Calculated properties

Within r2SCAN meta-GGA, VCuCd2 (#123) (keeping the VCuGa2 lattice) (remark: doubtful: a control may not isolate what it is meant to, or may not be quite as described) is found to have a second-order elastic constant C44 of 159.6 GPa.
Y3Co7Cu2 (R-3m) was studied in MACE-MPA-0 (machine-learned potential), where its second-order elastic constant C44 equals 34.39 GPa, its Poisson's ratio (Hill) equals 0.359, its longitudinal acoustic velocity (polycrystalline average) equals 4.704 km s⁻¹, its polycrystalline transverse sound velocity equals 2.207 km s⁻¹ and its ΘD (elastic) equals 300.8 K.
BaMoPO6 (#149) was studied in PET-OMat-S (machine-learned potential), where its second-order elastic constant C44 equals 40.35 GPa, its Poisson's ratio (Hill) equals 0.299, its longitudinal acoustic velocity (polycrystalline average) equals 6.045 km s⁻¹, its polycrystalline transverse sound velocity equals 3.236 km s⁻¹ and its ΘD (elastic) equals 444.8 K.
Within SevenNet-0 (machine-learned potential), Sc2InN (#166) is found to have a second-order elastic constant C44 of 37.07 GPa, a Poisson's ratio (Hill) of 0.352, a longitudinal acoustic velocity (polycrystalline average) of 6.091 km s⁻¹, a polycrystalline transverse sound velocity of 2.912 km s⁻¹ and a ΘD (elastic) of 376.8 K.
Within PET-OMat-S (machine-learned potential), CoAg4Cu5 (#156) is found to have a second-order elastic constant C44 of 27.04 GPa, a Poisson's ratio (Hill) of 0.370, a longitudinal acoustic velocity (polycrystalline average) of 4.147 km s⁻¹, a polycrystalline transverse sound velocity of 1.882 km s⁻¹ and a ΘD (elastic) of 260.2 K.
Within PET-OMat-S (machine-learned potential), CaHgGe (#194) is found to have a second-order elastic constant C44 of 26.56 GPa, a Poisson's ratio (Hill) of 0.260, a longitudinal acoustic velocity (polycrystalline average) of 3.207 km s⁻¹, a polycrystalline transverse sound velocity of 1.826 km s⁻¹ and a ΘD (elastic) of 207.6 K.
CsLi2Cl3 (P-4m2) (on the lattice of CsLi2Br3) was studied in SevenNet-0 (machine-learned potential), where its second-order elastic constant C44 equals 3.40 GPa, its Poisson's ratio (Hill) equals 0.161, its longitudinal acoustic velocity (polycrystalline average) equals 2.175 km s⁻¹, its polycrystalline transverse sound velocity equals 1.382 km s⁻¹ and its ΘD (elastic) equals 143.4 K.
In3Al3As2Sb4 (#156) was studied in PET-OMAD-S (machine-learned potential), where its second-order elastic constant C44 equals 21.03 GPa, its Poisson's ratio (Hill) equals 0.290, its hardness (Vickers, empirical estimate) equals 3.647 GPa, its longitudinal acoustic velocity (polycrystalline average) equals 4.056 km s⁻¹, its polycrystalline transverse sound velocity equals 2.207 km s⁻¹ and its ΘD (elastic) equals 236.8 K.
K2NiCl5 (I4mm) (on the lattice of Rb2NiCl5) was studied in MACE-MPA-0 (machine-learned potential), where its second-order elastic constant C44 equals 6.28 GPa, its Poisson's ratio (Hill) equals 0.230, its longitudinal acoustic velocity (polycrystalline average) equals 2.913 km s⁻¹, its polycrystalline transverse sound velocity equals 1.725 km s⁻¹ and its ΘD (elastic) equals 182.0 K.
BaTiAs2O8 (#147) was studied in MACE-MPA-0 (machine-learned potential), where its second-order elastic constant C44 equals 17.99 GPa, its Poisson's ratio (Hill) equals 0.266, its longitudinal acoustic velocity (polycrystalline average) equals 4.089 km s⁻¹, its polycrystalline transverse sound velocity equals 2.308 km s⁻¹ and its ΘD (elastic) equals 308.1 K.
BaMg2Au3 (#123) was studied in DFT (PBEsol), where its second-order elastic constant C44 equals 31.15 GPa, its Poisson's ratio (Hill) equals 0.317, its longitudinal acoustic velocity (polycrystalline average) equals 3.176 km s⁻¹, its polycrystalline transverse sound velocity equals 1.646 km s⁻¹ and its ΘD (elastic) equals 198.7 K.
Be2Hg2ZnTe5 (#119) was studied in MACE-MPA-0 (machine-learned potential), where its second-order elastic constant C44 equals 23.30 GPa, its Poisson's ratio (Hill) equals 0.320, its longitudinal acoustic velocity (polycrystalline average) equals 3.376 km s⁻¹, its polycrystalline transverse sound velocity equals 1.739 km s⁻¹ and its ΘD (elastic) equals 187.9 K.
Within MACE-MPA-0 (machine-learned potential), BaZnGe2O6 (#148) is found to have a second-order elastic constant C44 of 16.87 GPa, a Poisson's ratio (Hill) of 0.330, a longitudinal acoustic velocity (polycrystalline average) of 5.500 km s⁻¹, a polycrystalline transverse sound velocity of 2.772 km s⁻¹ and a ΘD (elastic) of 377.8 K.
Within MACE-MPA-0 (machine-learned potential), Hf2MoCo6Al3 (#123) (remark: doubtful: it relaxed to a cell whose proportions differ from the given one's by over 8%) is found to have a second-order elastic constant C44 of 88.13 GPa, a Poisson's ratio (Hill) of 0.326, a longitudinal acoustic velocity (polycrystalline average) of 5.576 km s⁻¹, a polycrystalline transverse sound velocity of 2.835 km s⁻¹ and a ΘD (elastic) of 399.6 K.
Within MACE-MPA-0 (machine-learned potential), TaW2C2 (#166) is found to have a second-order elastic constant C44 of 156.6 GPa, a Poisson's ratio (Hill) of 0.315, a longitudinal acoustic velocity (polycrystalline average) of 5.790 km s⁻¹, a polycrystalline transverse sound velocity of 3.008 km s⁻¹ and a ΘD (elastic) of 438.2 K.
Within PET-OMat-S (machine-learned potential), YRu2Hg3 (#191) (keeping the YRu2Zn3 lattice) is found to have a second-order elastic constant C44 of 115.3 GPa, a Poisson's ratio (Hill) of 0.371, a longitudinal acoustic velocity (polycrystalline average) of 5.378 km s⁻¹, a polycrystalline transverse sound velocity of 2.432 km s⁻¹ and a ΘD (elastic) of 318.3 K.